{"formula": "triclinic Ba₇Cu₂₄ZnO₃₂", "sg": "P1, #1", "xc": "r²SCAN+U", "shear modulus G [GPa]": 36, "elastic modulus (E) [GPa]": 94}
{"formula": "trigonal Hf₃TaAl₂C₂", "sg": "P3m1, #156", "xc": "DFT-LDA", "enthalpy of formation [eV/atom]": -0.70}
{"formula": "tetragonal CrZrSbO₆", "sg": "P4₂nm, #102", "xc": "HSE06 hybrid DFT", "mean atomic volume [Å^3/atom]": 11.4}
{"formula": "(121̄) monoclinic BaCaFeF₇ surface", "sg": "P2₁/c, #14", "xc": "r²SCAN+U", "surface formation energy [J m-2]": 0.45}
{"formula": "(001) orthorhombic Ca₃Au₂Bi₂ surface", "sg": "Immm, #71", "xc": "r²SCAN+rVV10", "work function Φ [eV]": 3.24}
{"formula": "cubic CsWF₇ (cesium heptafluorotungstate(VI))", "sg": "Pa3̄, #205", "xc": "r2SCAN meta-GGA", "B0 [GPa]": 16}
{"formula": "hexagonal Hf₂BBi", "sg": "P6₃/mmc, #194", "xc": "r2SCAN meta-GGA", "mean atomic volume [Å^3/atom]": 19.2}
{"formula": "SrMn2P2", "sg": "I4/mmm", "xc": "r2SCAN meta-GGA", "B0 [GPa]": 56}